We ran PBEsol (partly with r2SCAN force constants) + T-matrix on an Ir substitutional on C in 4H-carborundum (polytype 4H, cubic (k) C lattice site, charge state q = +1) (remark: not checked against measurements; the defect's scattering is probably a little low; a charged defect's resonance can depend on the cell's size; from a small supercell, whose images affect the defect strongly) and found that its lowest resonant phonon-scattering frequency (sharp or broad, from the scattering phase shifts) is 2.0 THz.
When randomly placed F atoms on Ru sites in RuAl (Pm-3m) (11.8 per 100 lattice sites, or 24% of the Ru sites, atoms at rest, averaged over directions) is calculated with LDA + Kubo-Greenwood on PBEsol geometries (remark: the lattice partly rebuilt itself on relaxing), the residual resistivity is 146 μΩ cm and the residual resistivity per defect concentration is 12 μΩ cm per % of sites.